Relaxed structures from a DFT study of Be on Ga's site at the Ga core of the 30° Shockley partial in GaSb (F-43m)

They can include metastable forms and reference structures, such as a clean host or a free molecule. Learned potentials proposed many of the starting structures, and made any amorphous part.

The defect in the dipole's cell (BeGa287Sb288, charge +1), relaxed in r2SCAN:
576
Lattice="23.1983 -21.2788 1.0439 21.9976 21.2788 -0.9209 0 0 17.3492" pbc="T T T"
Sb 13.514 10.183 -0.387
Ga 16.039 11.057 -0.25
Ga 31.083 11.056 -0.314
Sb 18.604 6.64 -0.197
Sb 26.139 6.622 -0.164
Ga 21.116 7.511 -0.164
Ga 28.642 7.491 -0.222
Sb 28.597 10.147 -0.23
Sb 21.085 10.169 -0.18
Ga 23.593 11.045 -0.176
Sb 16.066 13.723 -0.221
Ga 18.588 14.598 -0.15
Ga 26.093 14.586 -0.17
Sb 23.716 3.087 -0.074
Ga 18.673 3.985 -0.122
Ga 26.216 3.966 -0.101
Sb 23.592 13.704 -0.139
Sb 26.119 17.244 -0.09
Sb 18.655 17.258 -0.059
Ga 21.176 18.155 -0.034
Ga 23.833 0.432 0.057
Ga 16.461 0.451 0.062
Sb 14.018 -0.481 0.152
Ga 14.036 -3.146 0.307
Ga 29.077 -3.077 0.268
Sb 31.692 -7.5 0.436
Sb 34.223 -3.875 0.435
Ga 11.61 -6.831 0.502
Ga 34.209 -6.56 0.537
Sb 11.627 -4.216 0.508
Sb 9.079 -7.589 0.638
Ga 6.608 -3.131 0.769
Ga 36.764 -3.024 0.928
Sb 6.649 -0.452 0.932
Ga 4.213 0.483 1.045
Sb 44.594 -0.456 1.181
Ga 42.116 0.448 1.25
Sb 4.563 3.124 1.304
Sb 36.921 -0.379 1.41
Ga 7.119 3.993 1.373
Sb 7.177 6.654 1.48
Ga 37.252 4.036 1.614
Sb 34.746 3.25 1.69
Sb 37.344 6.679 1.654
Ga 9.714 7.504 1.694
Ga 32.395 7.526 1.746
Sb 12.358 3.046 1.833
Sb 32.347 10.172 1.817
Ga 12.254 11.1 1.754
Sb 14.809 6.638 1.864
Sb 29.906 6.621 1.934
Sb 17.308 10.18 1.933
Ga 27.346 11.031 1.945
Sb 10.365 -0.675 2.005
Ga 14.865 3.977 1.952
Ga 29.997 3.958 1.955
Sb 22.376 6.627 2.015
Ga 17.327 7.519 1.957
Ga 24.881 7.501 2.003
Sb 24.844 10.157 1.989
Ga 19.824 11.054 1.985
Sb 19.838 13.715 2.023
Sb 27.332 13.685 1.979
Ga 22.348 14.596 2.039
Sb 32.529 -0.429 2.124
Sb 19.945 3.094 2.071
Sb 27.495 3.092 2.062
Ga 22.45 3.971 2.081
Sb 22.4 17.256 2.13
Ga 24.907 18.152 2.106
Sb 25.137 -0.449 2.215
Ga 20.098 0.443 2.246
Ga 27.632 0.439 2.169
Ga 22.755 -17.263 2.345
Sb 17.61 -0.448 2.292
Ga 12.733 0.438 2.265
Sb 20.253 -18.165 2.381
Sb 22.831 -14.608 2.433
Ga 25.341 -13.721 2.442
Ga 22.831 -6.639 2.444
Sb 22.773 -3.983 2.374
Ga 17.754 -3.104 2.399
Ga 25.278 -3.102 2.377
Ga 17.833 -13.715 2.496
Sb 17.85 -11.064 2.525
Sb 25.369 -11.063 2.476
Ga 20.347 -10.178 2.477
Ga 27.884 -10.182 2.522
Sb 20.329 -7.522 2.46
Sb 27.879 -7.522 2.496
Ga 15.312 -6.666 2.538
Sb 15.272 -4.009 2.484
Sb 30.357 -3.973 2.478
Ga 32.865 -3.041 2.533
Ga 30.394 -6.633 2.578
Ga 10.336 -3.265 2.615
Ga 34.798 0.778 2.636
Sb 32.94 -11.095 2.687
Ga 12.847 -10.232 2.658
Sb 12.834 -7.588 2.693
Sb 35.474 -7.499 2.74
Ga 7.827 -6.719 2.823
Sb 7.84 -4.074 2.883
Ga 38.005 -6.649 2.98
Ga 8.109 0.455 2.993
Sb 38.059 -3.985 3.07
Ga 40.606 -3.124 3.16
Sb 3.048 -0.457 3.218
Ga 0.574 0.458 3.286
Sb 40.879 -0.469 3.401
Ga 38.407 0.397 3.512
Sb 8.428 3.071 3.528
Sb 38.514 3.087 3.723
Ga 36.106 7.547 3.841
Ga 10.996 3.887 3.924
Ga 33.658 4.152 3.93
Sb 10.992 6.577 3.895
Sb 33.586 6.764 3.966
Ga 13.513 7.503 4.006
Sb 13.514 10.182 3.951
Ga 31.103 11.038 4.008
Sb 31.222 3.096 4.148
Sb 18.597 6.633 4.142
Ga 28.648 7.507 4.1
Sb 28.603 10.161 4.103
Ga 16.036 11.064 4.089
Sb 16.055 13.732 4.121
Sb 16.151 3.092 4.164
Ga 18.667 3.975 4.219
Ga 26.225 3.967 4.224
Sb 26.149 6.624 4.168
Ga 21.11 7.509 4.175
Sb 21.086 10.168 4.156
Ga 23.595 11.047 4.16
Sb 23.603 13.708 4.196
Ga 18.579 14.599 4.194
Ga 26.108 14.592 4.165
Sb 26.156 17.254 4.244
Ga 31.289 0.418 4.305
Sb 23.726 3.09 4.258
Sb 18.635 17.259 4.293
Ga 21.154 18.154 4.311
Sb 28.816 -0.451 4.393
Sb 21.397 -0.446 4.401
Ga 16.293 0.446 4.431
Ga 23.886 0.438 4.377
Sb 23.993 -18.158 4.51
Ga 26.515 -17.257 4.523
Ga 21.512 -3.101 4.533
Sb 13.791 -0.477 4.546
Ga 18.997 -17.273 4.561
Sb 19.078 -14.615 4.647
Sb 26.593 -14.601 4.616
Ga 21.577 -13.724 4.609
Sb 21.598 -11.065 4.643
Ga 24.104 -10.181 4.641
Sb 24.09 -7.523 4.622
Ga 19.076 -6.645 4.63
Ga 26.601 -6.646 4.649
Sb 19.02 -3.99 4.565
Sb 26.547 -3.99 4.57
Ga 14.009 -3.127 4.647
Ga 29.056 -3.095 4.61
Ga 29.117 -13.72 4.681
Sb 29.155 -11.056 4.705
Ga 16.602 -10.186 4.703
Sb 16.583 -7.535 4.693
Sb 14.118 -11.095 4.795
Ga 31.681 -10.175 4.828
Sb 31.697 -7.498 4.771
Ga 11.548 -6.658 4.846
Sb 34.245 -3.878 4.768
Ga 34.217 -6.562 4.87
Sb 11.522 -3.985 4.86
Sb 9.074 -7.588 4.971
Ga 6.668 -3.144 5.099
Ga 36.811 -3.077 5.246
Sb 6.914 -0.477 5.209
Ga 34.893 0.717 5.151
Ga 4.415 0.456 5.336
Sb 44.504 -0.456 5.552
Ga 42.022 0.451 5.637
Sb 4.589 3.114 5.631
Sb 37.17 -0.46 5.695
Ga 7.133 3.984 5.692
Sb 7.188 6.649 5.805
Ga 37.338 4.057 5.913
Sb 37.362 6.695 5.994
Ga 9.721 7.503 6.024
Sb 34.867 3.207 6.064
Ga 12.253 11.102 6.092
Sb 12.32 3.028 6.19
Sb 14.796 6.622 6.207
Ga 32.364 7.564 6.172
Sb 32.342 10.202 6.182
Ga 14.846 3.954 6.297
Ga 29.956 3.979 6.299
Sb 22.38 6.627 6.349
Sb 29.886 6.635 6.274
Ga 17.318 7.509 6.294
Ga 24.884 7.5 6.335
Sb 17.305 10.172 6.267
Sb 24.844 10.155 6.325
Ga 19.823 11.047 6.321
Ga 27.345 11.027 6.283
Sb 27.327 13.68 6.323
Sb 32.753 -0.373 6.41
Sb 19.953 3.095 6.405
Sb 27.468 3.089 6.409
Ga 22.457 3.972 6.415
Sb 19.842 13.709 6.356
Ga 22.353 14.595 6.371
Ga 24.916 18.158 6.429
Ga 20.126 0.444 6.542
Sb 22.409 17.255 6.456
Sb 17.645 -0.452 6.562
Sb 25.103 -0.453 6.582
Ga 27.586 0.435 6.554
Sb 20.234 -18.163 6.721
Ga 22.743 -17.262 6.686
Sb 22.769 -3.985 6.717
Ga 17.757 -3.107 6.722
Ga 25.272 -3.106 6.719
Sb 22.824 -14.606 6.773
Ga 17.851 -13.707 6.829
Ga 25.335 -13.714 6.782
Sb 25.369 -11.055 6.813
Ga 20.352 -10.175 6.818
Sb 20.328 -7.52 6.804
Sb 27.888 -7.513 6.832
Ga 22.829 -6.64 6.786
Sb 15.276 -4.012 6.804
Sb 30.379 -3.954 6.81
Ga 12.568 0.422 6.765
Sb 17.855 -11.056 6.865
Ga 27.887 -10.174 6.862
Ga 15.32 -6.668 6.863
Ga 30.408 -6.619 6.911
Ga 32.894 -3.007 6.853
Sb 32.941 -11.096 7.023
Ga 12.852 -10.231 6.962
Sb 12.839 -7.588 6.959
Sb 35.469 -7.498 7.082
Ga 10.307 -3.261 7.139
Ga 7.823 -6.732 7.165
Ga 37.997 -6.646 7.333
Sb 7.818 -4.09 7.256
Sb 38.04 -3.981 7.441
Ga 40.581 -3.113 7.513
Sb 3.103 -0.45 7.478
Ga 7.938 0.481 7.498
Ga 0.626 0.46 7.563
Sb 10.29 -0.668 7.752
Sb 40.758 -0.449 7.8
Sb 8.39 3.093 7.885
Ga 38.265 0.481 7.952
Sb 38.503 3.14 8.087
Sb 10.982 6.585 8.236
Ga 36.112 7.559 8.185
Ga 10.975 3.899 8.274
Ga 33.651 4.009 8.3
Sb 33.627 6.664 8.306
Ga 13.507 7.505 8.345
Sb 13.514 10.183 8.288
Sb 28.595 10.151 8.445
Ga 16.039 11.056 8.425
Ga 31.081 11.058 8.36
Sb 16.171 3.09 8.5
Sb 31.183 3.119 8.487
Sb 18.605 6.64 8.478
Sb 26.135 6.623 8.51
Ga 21.117 7.511 8.511
Ga 28.634 7.498 8.452
Sb 21.086 10.169 8.494
Ga 23.594 11.044 8.499
Sb 16.066 13.722 8.455
Sb 23.592 13.704 8.535
Ga 18.588 14.597 8.525
Ga 26.094 14.586 8.504
Ga 31.422 0.477 8.561
Sb 23.715 3.087 8.601
Ga 18.676 3.985 8.552
Ga 26.213 3.969 8.573
Sb 26.119 17.244 8.585
Sb 18.655 17.258 8.617
Ga 21.176 18.155 8.641
Sb 28.923 -0.443 8.695
Ga 23.836 0.433 8.731
Ga 16.462 0.451 8.737
Sb 24 -18.157 8.838
Ga 26.522 -17.26 8.848
Sb 14.018 -0.481 8.827
Sb 21.343 -0.447 8.751
Ga 19.008 -17.268 8.913
Sb 26.598 -14.604 8.944
Sb 19.004 -3.986 8.905
Sb 26.558 -3.982 8.905
Ga 21.499 -3.101 8.872
Ga 29.071 -3.092 8.942
Sb 19.076 -14.61 8.99
Ga 21.577 -13.722 8.95
Ga 29.124 -13.731 9.011
Sb 21.603 -11.063 8.982
Sb 29.156 -11.064 9.04
Ga 16.593 -10.188 9.043
Ga 24.109 -10.178 8.98
Sb 16.567 -7.534 9.034
Sb 24.098 -7.52 8.959
Ga 19.062 -6.642 8.97
Ga 26.61 -6.639 8.985
Ga 14.037 -3.145 8.981
Sb 14.097 -11.069 9.136
Sb 31.691 -7.5 9.11
Sb 34.224 -3.876 9.11
Ga 31.68 -10.178 9.164
Ga 11.611 -6.831 9.176
Ga 34.208 -6.561 9.211
Sb 11.627 -4.216 9.183
Sb 9.08 -7.587 9.312
Ga 6.609 -3.134 9.443
Ga 36.767 -3.031 9.605
Sb 6.649 -0.454 9.606
Ga 4.213 0.483 9.719
Sb 44.592 -0.456 9.856
Ga 42.113 0.448 9.925
Sb 4.562 3.124 9.977
Ga 7.119 3.993 10.047
Sb 36.924 -0.387 10.094
Sb 7.177 6.654 10.154
Ga 37.314 4.052 10.297
Sb 37.353 6.691 10.343
Ga 9.714 7.504 10.368
Ga 12.253 11.1 10.429
Sb 12.358 3.046 10.507
Sb 34.83 3.225 10.516
Sb 14.809 6.638 10.538
Ga 32.371 7.555 10.482
Sb 32.344 10.195 10.503
Ga 14.866 3.977 10.626
Sb 29.893 6.63 10.614
Ga 17.328 7.518 10.631
Sb 17.309 10.179 10.608
Ga 27.346 11.032 10.623
Sb 10.365 -0.675 10.68
Sb 19.947 3.095 10.746
Sb 27.475 3.089 10.747
Ga 29.965 3.974 10.69
Sb 22.377 6.627 10.69
Ga 24.881 7.501 10.682
Sb 24.844 10.157 10.665
Ga 19.825 11.054 10.66
Sb 19.838 13.715 10.698
Sb 27.332 13.686 10.654
Ga 22.349 14.596 10.714
Sb 32.529 -0.432 10.818
Ga 27.635 0.435 10.85
Ga 22.453 3.971 10.759
Sb 22.4 17.256 10.805
Ga 24.907 18.152 10.78
Sb 25.138 -0.45 10.891
Ga 12.733 0.438 10.94
Ga 20.099 0.444 10.921
Ga 22.753 -17.264 11.022
Sb 22.773 -3.983 11.049
Sb 17.61 -0.447 10.967
Sb 20.25 -18.165 11.063
Sb 22.83 -14.608 11.109
Ga 25.341 -13.722 11.117
Sb 20.33 -7.521 11.135
Ga 22.832 -6.639 11.119
Ga 17.755 -3.103 11.074
Ga 25.277 -3.104 11.053
Ga 17.845 -13.71 11.173
Sb 17.854 -11.059 11.201
Sb 25.368 -11.063 11.151
Ga 20.351 -10.176 11.152
Ga 27.884 -10.183 11.197
Sb 27.878 -7.523 11.171
Ga 15.314 -6.664 11.214
Sb 15.273 -4.008 11.159
Sb 30.355 -3.976 11.155
Ga 32.864 -3.048 11.209
Ga 12.852 -10.228 11.34
Ga 30.394 -6.635 11.253
Ga 10.337 -3.265 11.289
Sb 32.939 -11.095 11.362
Sb 12.835 -7.584 11.37
Sb 35.473 -7.498 11.416
Ga 34.81 0.722 11.378
Ga 7.829 -6.722 11.501
Sb 7.841 -4.076 11.559
Ga 38.004 -6.649 11.657
Ga 8.109 0.455 11.667
Sb 38.058 -3.985 11.75
Ga 40.606 -3.125 11.836
Sb 3.049 -0.457 11.892
Ga 0.575 0.458 11.96
Sb 40.882 -0.47 12.079
Ga 38.41 0.397 12.193
Sb 8.429 3.071 12.202
Sb 38.516 3.085 12.425
Ga 36.109 7.547 12.535
Ga 10.996 3.887 12.598
Sb 10.992 6.577 12.569
Sb 13.514 10.183 12.626
Ga 33.662 4.153 12.716
Sb 33.589 6.765 12.669
Ga 13.513 7.503 12.681
Ga 31.103 11.037 12.706
Sb 16.151 3.092 12.838
Sb 31.223 3.095 12.847
Sb 18.598 6.633 12.817
Sb 26.149 6.623 12.847
Ga 28.648 7.509 12.795
Sb 21.086 10.168 12.831
Sb 28.602 10.162 12.782
Ga 23.595 11.047 12.836
Ga 16.036 11.064 12.764
Sb 16.055 13.732 12.797
Ga 26.108 14.592 12.84
Sb 23.727 3.09 12.939
Ga 18.667 3.975 12.894
Ga 26.227 3.967 12.92
Ga 21.111 7.509 12.85
Sb 23.603 13.708 12.871
Ga 18.579 14.598 12.869
Sb 26.156 17.254 12.918
Ga 31.29 0.417 12.999
Sb 18.636 17.259 12.968
Ga 21.154 18.153 12.985
Sb 28.816 -0.451 13.075
Sb 21.397 -0.446 13.075
Ga 16.293 0.446 13.106
Ga 23.887 0.438 13.053
Sb 23.994 -18.158 13.185
Ga 18.999 -17.273 13.249
Ga 26.516 -17.257 13.197
Sb 19.02 -3.99 13.24
Sb 26.547 -3.99 13.246
Ga 21.513 -3.101 13.208
Sb 13.791 -0.476 13.221
Sb 19.079 -14.615 13.327
Sb 26.593 -14.601 13.291
Ga 21.578 -13.724 13.285
Sb 21.598 -11.065 13.319
Ga 24.105 -10.181 13.316
Sb 24.09 -7.523 13.298
Ga 19.077 -6.645 13.306
Ga 26.601 -6.646 13.325
Ga 14.009 -3.127 13.323
Ga 29.055 -3.095 13.288
Ga 29.118 -13.72 13.356
Sb 29.156 -11.056 13.38
Ga 16.602 -10.186 13.381
Sb 16.583 -7.534 13.369
Sb 31.697 -7.498 13.447
Sb 34.242 -3.877 13.446
Sb 14.119 -11.094 13.477
Ga 31.681 -10.174 13.503
Ga 11.548 -6.657 13.524
Ga 34.217 -6.561 13.546
Sb 11.522 -3.985 13.536
Sb 9.075 -7.588 13.653
Ga 6.669 -3.144 13.774
Ga 36.806 -3.066 13.922
Sb 6.915 -0.477 13.884
Ga 34.895 0.779 13.895
Ga 4.416 0.455 14.01
Sb 44.508 -0.456 14.227
Ga 42.027 0.451 14.313
Sb 4.591 3.114 14.305
Sb 37.164 -0.449 14.377
Ga 7.134 3.985 14.366
Sb 7.189 6.649 14.479
Ga 37.274 4.037 14.598
Sb 37.356 6.679 14.683
Ga 9.721 7.503 14.699
Ga 12.254 11.102 14.766
Sb 12.319 3.028 14.864
Sb 34.798 3.236 14.897
Sb 14.796 6.621 14.881
Ga 32.389 7.537 14.907
Sb 17.305 10.172 14.942
Sb 32.346 10.181 14.869
Ga 14.846 3.954 14.971
Ga 29.991 3.966 15.032
Sb 22.379 6.627 15.024
Sb 29.898 6.626 14.953
Ga 17.318 7.508 14.969
Ga 24.884 7.499 15.014
Sb 24.843 10.155 15.001
Ga 19.823 11.047 14.996
Ga 27.344 11.027 14.963
Sb 19.842 13.708 15.03
Sb 27.326 13.68 14.999
Ga 22.353 14.594 15.046
Sb 32.755 -0.369 15.104
Sb 19.951 3.095 15.08
Sb 27.489 3.091 15.095
Ga 22.454 3.971 15.093
Sb 22.41 17.255 15.131
Ga 24.917 18.157 15.103
Sb 17.644 -0.453 15.237
Ga 20.125 0.443 15.217
Ga 27.585 0.438 15.235
Sb 25.103 -0.453 15.257
Sb 20.24 -18.163 15.403
Ga 22.747 -17.262 15.362
Sb 22.825 -14.605 15.449
Sb 22.769 -3.985 15.392
Ga 17.756 -3.108 15.398
Ga 25.273 -3.105 15.395
Ga 12.568 0.423 15.44
Ga 17.841 -13.713 15.506
Ga 25.335 -13.713 15.457
Sb 17.852 -11.061 15.542
Sb 25.37 -11.055 15.489
Ga 20.349 -10.177 15.493
Ga 27.887 -10.174 15.537
Sb 20.327 -7.522 15.479
Sb 27.888 -7.512 15.508
Ga 15.319 -6.67 15.54
Ga 22.828 -6.641 15.461
Sb 15.275 -4.013 15.479
Sb 30.379 -3.953 15.486
Ga 32.891 -3.003 15.531
Ga 12.848 -10.234 15.645
Sb 12.838 -7.591 15.635
Ga 30.407 -6.618 15.587
Sb 32.942 -11.096 15.697
Sb 35.469 -7.497 15.757
Ga 7.822 -6.729 15.843
Ga 10.306 -3.26 15.814
Sb 7.817 -4.088 15.932
Ga 37.997 -6.642 16.006
Sb 38.038 -3.976 16.115
Ga 40.581 -3.111 16.187
Sb 3.105 -0.45 16.153
Ga 0.628 0.46 16.238
Ga 7.938 0.481 16.172
Sb 10.289 -0.667 16.427
Sb 40.764 -0.448 16.474
Ga 38.275 0.489 16.627
Sb 8.391 3.093 16.56
Sb 38.493 3.147 16.763
Ga 10.975 3.899 16.948
Sb 10.982 6.585 16.911
Ga 36.054 7.527 16.859
Be 33.65 4.007 16.981
Sb 33.629 6.486 16.98
Ga 13.507 7.505 17.019
Ga 31.419 0.535 17.234
Sb 16.169 3.089 17.174
Sb 31.35 3.18 17.161
Sb 21.341 -0.449 17.426
Sb 28.933 -0.426 17.37
Sb 24.004 -18.158 17.513
Ga 26.526 -17.26 17.522
Ga 21.497 -3.103 17.546
Ga 18.998 -17.269 17.587
Sb 26.599 -14.603 17.618
Ga 21.575 -13.722 17.625
Sb 24.1 -7.518 17.634
Ga 19.057 -6.647 17.645
Sb 19.002 -3.989 17.579
Sb 26.564 -3.975 17.58
Sb 19.075 -14.611 17.665
Ga 29.125 -13.731 17.686
Sb 21.603 -11.063 17.657
Sb 29.157 -11.064 17.715
Ga 16.58 -10.201 17.718
Ga 24.109 -10.176 17.655
Sb 16.563 -7.543 17.709
Ga 26.612 -6.634 17.66
Sb 14.087 -11.095 17.811
Ga 31.68 -10.177 17.838
